{"compound": "In4S3", "space_group": "Pnnm", "method": "HSE06", "ΔHf [eV per atom]": -0.51}
{"compound": "NbZr4Ge2Si", "space_group": "#140", "method": "PBEsol", "ΔHf [eV per atom]": -0.80}
{"compound": "Sn4Sb", "space_group": "#88", "method": "r2SCAN", "ΔHf [eV per atom]": 0.11}
{"compound": "HfScC2", "space_group": "#166", "method": "r2SCAN", "ΔHf [eV per atom]": -0.72}
{"compound": "ClF8P", "space_group": "#2", "method": "r2SCAN+rVV10", "ΔHf [eV per atom]": -2.00, "measured": "ClF8P (phase not stated): formation enthalpy -436.7 kcal/mol (298 K)"}
{"compound": "1T-TiTe2", "space_group": "P-3m1", "method": "optB88-vdW", "ΔHf [eV per atom]": -0.72, "measured": "formation enthalpy -50.9 kcal/mol, or -0.736 eV/atom"}
{"compound": "α-VIr", "space_group": "Cmmm", "method": "r2SCAN", "ΔHf [eV per atom]": -0.61}
{"compound": "Hf2TiO6", "space_group": "C2/c", "method": "r2SCAN", "ΔHf [eV per atom]": -3.63}